DFT results

DFT (r2SCAN) predicts that Ta₉Ir₈AuGa₂Si₇ (space group I-4m2) has a G of 89 GPa and a modulus of elasticity in tension of 235 GPa.
DFT (r2SCAN) gives BaSr3In5Ga3Ge15 (space group R3) a G of 27 GPa and a modulus of elasticity in tension of 69 GPa.
DFT (r2SCAN) predicts that Sc₁₈O₄N₁₃H (space group P4/mmm) has a G of 147 GPa and a modulus of elasticity in tension of 354 GPa.
DFT (r2SCAN) gives NiBe (space group Pm-3m) a G of 70.9 GPa and a modulus of elasticity in tension of 190 GPa. As measured, NiBe (Pm-3m) has a Young's modulus of 186 GPa (B2).
r2SCAN+U gives β-Ba₂TiO₄ a G of 31 GPa and a modulus of elasticity in tension of 82 GPa.
DFT (r2SCAN) predicts that NaHg2InTe4 (space group I-4) has a G of 9 GPa and a modulus of elasticity in tension of 24 GPa.
r2SCAN+rVV10 gives In₂Ga₂SiTe₄ (space group C2) a G of 21 GPa and a modulus of elasticity in tension of 53 GPa.
r2SCAN+rVV10 predicts that MgInBr₃ (space group Pnma) has a G of 12 GPa and a modulus of elasticity in tension of 30 GPa.
DFT (r2SCAN) gives Ca₇LaPt₂ (space group C2/m) a G of 9 GPa and a modulus of elasticity in tension of 23 GPa.
DFT (r2SCAN) gives LiIn4AlS8 (space group F-43m) a G of 27 GPa and a modulus of elasticity in tension of 72 GPa.
r2SCAN+rVV10 predicts that ordered Hg₀.₅Cd₀.₅Te (space group P-4m2) has a G of 13 GPa and a modulus of elasticity in tension of 37 GPa.
DFT (r2SCAN) predicts that Ti₃SnO (space group Cmcm) has a G of 48 GPa and a modulus of elasticity in tension of 130 GPa.